HfO2 (Pca21), Zr on Hf's site next to Zr on Hf's site, charge -1, spin 1/2, about C1 symmetry, nucleus: O with 2 Hf at 2.11 to 2.12 Å and 2 Zr at 2.20 to 2.26 Å, 2.2 Å from the atom with the most spin / r²SCAN on HSE06 geometries (remark: the electron may be partly the host's own) / ¹⁷O quadrupole coupling constant: 1.23 MHz / integrated spin magnetization in the atom's Voronoi volume: 0.075 electrons
alpha-Al2O3 (R-3c), C on O's site next to interstitial Cu, charge 0, spin 1/2, about C1 symmetry, nucleus: O with 4 Al at 1.88 to 2.14 Å and 1 Cu at 2.10 Å, 2.1 Å from the atom with the most spin / r²SCAN on HSE06 geometries / ¹⁷O quadrupole coupling constant: 2.51 MHz / integrated spin magnetization in the atom's Voronoi volume: 0.030 electrons
monoclinic ZrO2 (#14), C_{O}–Sc_{Zr} center, charge +1, spin 1, on the O site with 3 Zr at a mean 2.09 Å, about C1 symmetry, nucleus: O with 1 C at 1.31 Å, 1 Sc at 2.18 Å and 2 Zr at 2.22 to 2.86 Å, 1.31 Å from the atom with the most spin / r²SCAN on HSE06 geometries / ¹⁷O quadrupole coupling constant: -5.57 MHz / integrated spin magnetization in the atom's Voronoi volume: 0.265 electrons
HfZrO4 (#7), Al_{Hf}–F_{O} center, polar orthorhombic phase, Hf and Zr in alternate (001) planes, charge -1, spin 1/2, on the O site with 2 Hf and 1 Zr at a mean 2.11 Å, about C1 symmetry, nucleus: O with 2 Hf at 2.03 to 2.16 Å and 1 Zr at 2.12 Å, 3.51 Å from the atom with the most spin / r²SCAN on HSE06 geometries / ¹⁷O quadrupole coupling constant: 1.57 MHz / integrated spin magnetization in the atom's Voronoi volume: 0.050 electrons